First-principles data

r2SCAN meta-GGA gives the perfect 60° dislocation in ZnS in F-43m (Burgers vector 1/2⟨110⟩, line along ⟨110⟩, glide plane (111), lowest core structure found, dipole array with cores 18 Å apart) (remark: not checked against measurements) a shortest Zn-S bond (at the Zn core) of 2.23 Å, a longest Zn-S bond (at the Zn core) of 2.52 Å, a shortest Zn-Zn bond (at the Zn core) of 2.48 Å and a longest Zn-Zn bond (at the Zn core) of 2.54 Å.